Computed values

r2SCAN+rVV10 run on perovskite-type BaTiO₃, (111) thin film, 0% in-plane biaxial strain, Cm symmetry (remark: not checked against measurements; functionals give different space groups) finished: effective coordination number (ECN) of titanium = 5.2, greatest distance of any Ti atom from its ideal site = 0.18 Å, greatest distance of any O atom from its ideal site = 0.03 Å
rev-vdW-DF2//r2SCAN+rVV10 run on OH/H-terminated AlN(101̄0), with one OH per surface Al and one H per surface N, reaction O-H* + SiMe3(NMe2) → O-SiMe3* + HNMe2 (first ligand exchange), A = 0.93 nm² per surface cell (remark: r2SCAN+rVV10 missed its lab check on barriers) finished: transition-state energy relative to the adsorbed state = 0.93 eV, ETS relative to separated reactants = 0.27 eV, activation energy of the reverse reaction starting from the adsorbed products = 1.33 eV, overall energy barrier including desorption (largest rise from any state to a later one) = 0.93 eV
ωB97M-V without VV10//ωB97X-D3(BJ) run on gaseous InF3(SMe2), name: (dimethyl sulfide)trifluoroindium finished: μ = 6.48 D
rev-vdW-DF2 run on CH₂CHCH₂ on Mo(110) finished: adsorbate net charge from Bader charge analysis = -0.91 e, ΔΦ upon adsorption (1 adsorbate per 1.12 nm²) = -0.50 eV, largest harmonic frequency of the adsorbed species = 3070 1/cm
r2SCAN run on monoclinic InGaZnO₄ (P2/m, monoclinic), N_O-Si_Ga associate, Ga and Zn ordered in rows, charge 0, C1 symmetry, local vibrational mode: the 4th highest of 4 finished: squared amplitude of the normalised mass-weighted eigenvector on one O atom at a distance of 1.68 Å from the defect Si = 0.44, fraction of the mode's kinetic energy localized on the defect's Si atom = 0.30, squared amplitude of the normalised mass-weighted eigenvector on one O atom at a distance of 1.69 Å from the defect Si = 0.09, squared amplitude of the normalised mass-weighted eigenvector on one O atom at a distance of 1.66 Å from the defect Si = 0.05, fraction of the mode's kinetic energy localized on the defect's N atom = 0.03
r2SCAN + a Boltzmann size-effect model run on hexagonal PdBi (P6₃/mmc, hexagonal), monocrystalline with (112̄0) top facet, current flow in the plane of that facet and normal to [0001], zero surface specularity (remark: not checked against measurements; its bulk resistivity comes from a calculation that missed its lab check) finished: resistivity of a 5 nm wide square wire at 295 K = 31.8 μΩ cm, resistivity of a 10 nm wide square wire at 295 K = 21.1 μΩ cm, resistivity of a 20 nm wide square wire at 295 K = 15.6 μΩ cm
rev-vdW-DF2 run on adlayer of NH on the Si-terminated (111) surface of CoSi₂, in-plane cell area 1.12 nm² (remark: the surface itself rearranges) finished: work function of the adsorbate-covered surface at 3.6 per nm² = 4.03 eV, layer-averaged Bader charge of the adsorbates at a surface density of 3.6 nm⁻² = -1.33 e, work function of the adsorbate-covered surface at 9.9 per nm² = 3.02 eV, work function of the adsorbate-covered surface at 10.8 per nm² = 3.17 eV, layer-averaged Bader charge of the adsorbates at a surface density of 10.8 nm⁻² = -1.37 e, work function of the adsorbate-covered surface at 11.7 per nm² = 3.68 eV
ωB97X-D3(BJ) run on gaseous Al(vinyl)⁻, doublet, anion of: vinylaluminium (remark: more diffuse functions might bind the anion more; the ion is at best metastable) finished: ZPE = 1.072 eV, lowest harmonic frequency = 171 1/cm, highest normal-mode frequency (harmonic) = 3134 1/cm
PBEsol on r2SCAN geometries run on cubic ZnS (F4̄3m, cubic), H in an interstitial site at the intrinsic (111) stacking fault, q = +1 (remark: not checked against measurements; the reference site may not be converged) finished: minimum segregation energy over sites in the planar fault, for the side of the polar fault on which the defect has the lower energy, negative if bound to the fault = -0.066 eV
DLPNO-CCSD(T)/CBS//B3LYP-D4 plus ωB97M-V/SMD solvation with no outer waters run on formation of [Ge(HO₂)(OH)₅]²⁻ from [Ge(OH)₆]²⁻ and H₂O₂ in aqueous solution with release of H₂O, ligand, in any protonation state: peroxide (remark: not checked against measurements, and ωB97M-V/SMD's mean absolute error on binding constants is 8.1 log units) finished: decadic logarithm of Keq at 25 °C = 4.4
r2SCAN-D4//ωB97X-D3(BJ) run on gas-phase electron-impact dissociative ionization Zn(CF₃) + e⁻ → CF₃⁺ + Zn + 2e⁻ (remark: not checked against measurements) finished: thermochemical threshold at 0 K = 9.88 eV
rev-vdW-DF2 run on adsorbed platinum cluster of 3 atoms on single-layer MoS₂, lowest-lying isomer found, unreacted with the support (remark: the same calculation in r2SCAN+rVV10 missed its lab check) finished: energy gain per atom on clustering of isolated adatoms (positive if clustering is favorable) = 0.54 eV, energy to remove one atom from the cluster as an isolated adatom = 1.31 eV, energy per atom above the bulk-metal reference = 2.29 eV
r2SCAN+rVV10 run on Fe adatom on a free-standing h-BN monolayer with a 21.8° 5-7 grain boundary with N-N bonds, adatom site after deposition from below finished: electrons lost by Fe according to Bader charge analysis = 0.24 e, m_Hirshfeld(Fe) = 3.92 μB, M_tot = 4 μB, shortest Fe–N distance d_min = 2.24 Å, shortest Fe–B distance d_min = 2.30 Å
PBE0-D3(BJ) run on gaseous SbH2(NHMe) finished: r_min(Sb–H), centre to ligand = 1.713 Å, max. Sb-H bond length (central atom to ligand) = 1.728 Å, d(Sb-N), centre to ligand = 2.027 Å, IAO atomic charge at the Sb centre = 0.58 e, Bader charge of the central Sb atom = 1.20 e
r2SCAN run on interstitial O in amorphous In-Zn oxide (In:Zn = 1:1), at a site where it rests at charge 0 as a peroxide ion, with O bonded to Zn at 1.98 Å, Zn at 2.10 Å, In at 2.62 Å, and O bonded to Zn at 2.03 Å, In at 2.11 Å (remark: a learned potential made the glass; not checked against measurements, and a related check on crystals missed; a single hole may be bound too weakly; one site in one model) finished: defect correlation energy U_eff = -0.08 eV
r2SCAN run on a-In-Zn-O (cation ratio In:Zn = 1:5), Zn atom (bonded to 5 O; 3.44 Å from the defect) at interstitial H (charge -1; as H on metal; nearest metals Zn at 1.7 Å, Zn at 1.9 Å, In at 2.5 Å, Zn at 2.6 Å and Zn at 2.7 Å) (remark: not checked against measurements; a learned potential made the glass; usually not the lowest form at this charge; without the cell's charged background, about 0.2 eV higher per unit of positive charge; with the core hole its sign may differ) finished: initial-state chemical shift of the Zn 1s binding energy from its mean in the defect-free film = -0.63 eV, change in the atom's initial-state Zn 1s binding energy on introducing the defect = -0.13 eV